{"formula": "amorphous ZrO2", "case": "reaction Zr-O + H2 → Zr-H + H-O of one molecule with one Zr-O bond, at one 2.13 Å bond picked as typical, with the attacked Zr bonded to 6 O, and the leaving O to 3 Zr at angles of 110° and 143° to the bond, in the product", "xc": "r2SCAN+rVV10", "remark": "a learned potential made the glass; other bonds change too; the attacked bond doesn't fully break", "Bader charge of the attacked Zr [e]": 2.58, "Bader charge of the leaving O [e]": -1.33, "Bader charge of the molecule's attacking H [e]": -0.49, "Bader charge of the transferred H [e]": 0.65}